[DFT-HSE06] ZrAgIn [Cmcm]: computed band gap = 0.00 eV